With optB88-vdW on rev-vdW-DF2 geometries, we obtain for an ordered monolayer of the carboxylic acid C8H8O2 (R-COOH → RCOO* + H*, R = benzyl, H* on a surface anion) on adsorbate-free monoclinic ZrO₂(1̄11) surface (2.25 molecules per square nanometre, with 1 in the computational cell) (remark: this kind of calculation missed its lab check; such changes were mostly too negative) a change in work function on coating (the step in the vacuum level, with no band bending) of -1.13 eV.

Calculations on an ordered monolayer of the phosphonic acid C8H19O3P (R-PO(OH)2 → RPO3H* + ½ H2, R = octyl) on bare RuAl(110) (3.99 molecules per nm², 1 per cell) with optB88-vdW on rev-vdW-DF2 geometries (remark: this kind of calculation missed its lab check; r2SCAN+rVV10's magnetism here may be an artefact; such changes were mostly too negative; noisy by about 0.05 eV) yield a change in work function on coating of -1.02 eV.